DFT results

Within PET-OMat-S (machine-learned potential), hexagonal Nb$_{4}$Ni$_{3}$ (space group P6/mmm, #191) is found to have a bulk elastic modulus of 182 GPa.
tetragonal vanadium diarsenide (space group I4/mmm, #139) was studied in HSE06 hybrid DFT, where its bulk elastic modulus equals 142 GPa.
Zr3AlO (space group Cmcm) was studied in SevenNet-l3i5 (machine-learned potential), where its bulk elastic modulus equals 127 GPa.
Within SevenNet-l3i5 (machine-learned potential), MgCu2-type lanthanum dialuminide is found to have a bulk elastic modulus of 64 GPa. In experiments on it, the bulk modulus is 69 GPa.
Within r2SCAN meta-GGA, tetragonal Cu$_{5}$Cd$_{2}$Al (space group I4/mmm, #139) is found to have a bulk elastic modulus of 120 GPa.
rhombohedral In$_{7}$NAs$_{6}$ (space group R3m, #160) was studied in PET-OMat-S (machine-learned potential), where its bulk elastic modulus equals 52 GPa.
tetragonal Ba$_{2}$TiPbO$_{6}$ (space group P4/mmm, #123) was studied in MACE-MPA-0 (machine-learned potential), where its bulk elastic modulus equals 123 GPa.
orthorhombic CrRu$_{3}$ (space group Pmmn, #59) was studied in r2SCAN meta-GGA, where its bulk elastic modulus equals 319 GPa.
Within HSE06 hybrid DFT, cubic Ba$_{4}$Ni (space group Pm-3m, #221) is found to have a bulk elastic modulus of 13 GPa.
tetragonal Au$_{2}$CuSn (space group P4/mmm, #123) was studied in DFT (PBEsol), where its bulk elastic modulus equals 130 GPa.
Within PET-OMat-S (machine-learned potential), triclinic Ba$_{2}$MnN$_{3}$ (space group P-1, #2) is found to have a bulk elastic modulus of 70 GPa.
Within PET-OMat-S (machine-learned potential), tetragonal NbRu$_{2}$Ag (space group P4/mmm, #123) is found to have a bulk elastic modulus of 214 GPa.
Within DFT (PBEsol), Os4IrCoSi2 (space group P-4m2) is found to have a bulk elastic modulus of 342 GPa.
Within SevenNet-l3i5 (machine-learned potential), V2FeC2 (space group Cmc21) is found to have a bulk elastic modulus of 234 GPa.
Within DFT (PBEsol), Ru2NiAl (space group Fm-3m) is found to have a bulk elastic modulus of 247 GPa.
KRuO3 (space group R-3) was studied in MACE-MPA-0 (machine-learned potential), where its bulk elastic modulus equals 60 GPa.
Within r2SCAN meta-GGA, orthorhombic SrZn$_{2}$O$_{3}$ (space group Immm, #71) is found to have a bulk elastic modulus of 134 GPa.
rhombohedral potassium hexaiodotellurate(IV) (space group R-3, #148) was studied in PET-MAD-S 1.6+D3(BJ) (machine-learned potential), where its bulk elastic modulus equals 12 GPa.
Within EAM (force field), tetragonal Ni$_{5}$Pt$_{3}$ (space group I-4m2, #119) is found to have a bulk elastic modulus of 206 GPa.
Within SevenNet-l3i5 (machine-learned potential), rhombohedral Ba$_{2}$BiBr (space group R-3m, #166) is found to have a bulk elastic modulus of 20 GPa.
Within MACE-MPA-0+D3(BJ) (machine-learned potential), Ba2Pd2SeS3 (space group P-1) is found to have a bulk elastic modulus of 45 GPa.
Within r2SCAN meta-GGA, orthorhombic Ti$_{3}$Nb$_{3}$Ir$_{2}$ (space group Pmm2, #25) is found to have a bulk elastic modulus of 208 GPa.
orthorhombic TiCoGa$_{2}$ (space group Cmcm, #63) (lattice fixed to that of ZrCoGa$_{2}$) was studied in r2SCAN meta-GGA, where its bulk elastic modulus equals 96 GPa.
tetragonal Co$_{4}$Pd$_{4}$PtCu$_{4}$ (space group I4/m, #87) was studied in PET-OMat-S (machine-learned potential), where its bulk elastic modulus equals 165 GPa.